DFT results

With r²SCAN+rVV10, we obtain for the reaction O-H* + Zr(OMe)4 → O-Zr(OMe)3* + MeOH (first ligand exchange) on hydroxylated α-Al2O3(0001) slab carrying 15.3 bridging OH groups per square nanometre (simulation cell of area 1.37 nm²) a saddle-point distance R(H···O) of the bond formed in the reaction of 1.37 Å, a saddle-point distance R(Zr···O) of the bond formed in the reaction of 2.34 Å, a TS bond length of the scissile O-H bond of 1.08 Å and a TS bond length of the scissile Zr-O bond of 2.18 Å.
Calculations on the reaction Si-C + CH3OH → Si-OCH3 + H-C of one molecule with one Si-C bond in organosilicate glass (SiCOH) with CH2 as a quarter of its bridges (modelled as Si32C16O48H32) (at one 1.88 Å bond picked as typical, with the attacked Si bonded to 2 O and 2 C, and the leaving C to 2 H and 2 Si at angles of 107°, 108° and 118° to the bond) with rev-vdW-DF2 on r²SCAN+rVV10 geometries (remark: not checked against measurements; the glass is a bond-switching model) yield a relative energy ΔE of the reactant complex (free gas + empty glass = 0) of -0.56 eV.
With HSE06, we obtain for vanadium substituting for Ga in GaSb (total magnetic moment 2 μB for q = 0 and 3 μB for q = -1) (remark: such barriers missed their lab check, and real ones can be far lower) an electron capture barrier from Marcus theory (initial charge state 0) of 0.03 eV, a classical hole-capture energy barrier from the crossing of the configuration-coordinate curves, initial charge -1 of 0.30 eV and a Marcus activation energy for hole capture by the defect in charge state -1 of 0.27 eV.
With RPBE on rescaled r²SCAN geometries, we obtain for P interstitial migration in NTi2 (P42/mnm, tetragonal) (at the energy minimum P displaces one N atom and sits on its lattice site) (remark: not checked against measurements; the lowest interstitial has a host atom off its site, which may take a high barrier to reach; in the undisturbed crystal it would dissolve less, bind to vacancies more strongly and perhaps move faster; a lower path may have been missed; reaching this path from the most stable site may cost more) a migration barrier for 3D diffusion without ZPE correction of 2.58 eV and a 3D diffusion barrier with r2SCAN zero-point correction of 2.57 eV.
Calculations on the reaction Co(Me-amd)2(g) + 2 SiH3CH3(g) → CoSi2(s) + 2 CH3CHNCH3(g) + C2H4(g) + 2 HCN(g) + 5 H2(g) (Me-amd: N,N'-dimethylacetamidinate) with rev-vdW-DF2 (remark: this method missed its lab check, putting depositions too far uphill) yield an electronic energy change of the reaction, ΔE of 2.76 eV, a Gibbs free energy of reaction at 200 °C and 1 bar partial pressure of each gas of -2.20 eV, a Gibbs free energy of reaction at 300 °C and 1 bar partial pressure of each gas of -3.07 eV and a Gibbs free energy of reaction at 400 °C and 1 bar partial pressure of each gas of -3.94 eV.
Calculations on a vacancy–Sn defect pair (V(Ga)–Sn(Ga)) in GaN (charge +1, spin 3/2, about Cs symmetry, nucleus: Ga with 4 N at 1.93 to 1.95 Å, 1.93 Å from the atom with the most spin, mean of 2 alike, the higher in isotropic coupling's size of 2 such) with HSE06 (remark: the ground state is unsure; the isotropic part lacks core polarization) yield a smallest-magnitude principal value of the ⁶⁹Ga hyperfine tensor of -34.5 MHz, a ⁶⁹Ga A-tensor eigenvalue of intermediate magnitude of -35.0 MHz and a largest-magnitude principal value of the ⁶⁹Ga hyperfine tensor of -35.6 MHz.
Calculations on SiH2I2* dissociation to SiHI2* + H* over Si-precovered, Si-terminated TaSi2(10-12) (11.8 adatoms/nm²) (A = 1.53 nm²) with harmonic transition-state theory on RPBE//rev-vdW-DF2 yield a log10 of the reverse rate coefficient in s⁻¹ per surface site at 300 °C, for unit coverages of the reacting species of -1.5 and a log10 of the reaction probability per gas-surface collision at 300 °C of -10.4.
With r²SCAN with HSE06 band edges, we obtain for an interstitial Mn atom (Mn(i)) in GaP (atoms exchanged with reservoirs of the pure elements) (remark: a lower state may be missing; not checked against measurements) a formation energy for E_F in the middle of the band gap of 2.06 eV and an energetically most favorable charge state, Fermi level halfway between VBM and CBM of 1 e.
Calculations on Sn substituting for Y (Sn(Y)) in cubic O3Y2 (Ia-3, cubic) (6-fold O-coordinated Y site, mean distance 2.28 Å, total magnetic moment 1 μB for q = -2 and 0 μB for q = -3) with DD-r²SCAN (remark: one charge is never the lowest (negative U); the host also self-traps holes; such values missed their lab check) yield a vertical emission energy for radiative hole capture at charge state -3 of 5.16 eV.
Calculations on a La–F defect pair (La(Zr)–F(O)) in HfO4Zr (Pc, monoclinic) (polar orthorhombic phase, Hf and Zr in alternate (001) planes, charge -1, spin 1/2, on the O site with 1 Hf and 2 Zr at a mean 2.11 Å, about C1 symmetry, nucleus: Zr with 6 O at 2.11 to 2.42 Å and 1 F at 2.17 Å, with the most spin) with r²SCAN on HSE06 geometries (remark: not checked against measurements; this charge is never the stable one) yield an e²qQ/h (⁹¹Zr) of 20.5 MHz.
Calculations on SiBrI* → SiBr* + I* on Si-terminated ZrSi2(021) (c < a < b) with r²SCAN+rVV10//rev-vdW-DF2 (remark: not checked against measurements) yield an energy of reaction with all species adsorbed separately of -1.12 eV.
Calculations on an ordered monolayer of the carboxylic acid C9H18O2 (R-COOH → RCOO* + ½ H2, R = octyl) on bare β-Mo2N(001) (3.69 molecules per nm², 2 per cell) with rev-vdW-DF2 (remark: r2SCAN+rVV10's magnetism here may be an artefact) yield a number of gauche defects in the tails of 0 per cell, a mean number of adsorbate–substrate bonds of 2 per molecule and a mean bonding distance between oxygen in the molecule and molybdenum in the surface of 2.12 Å.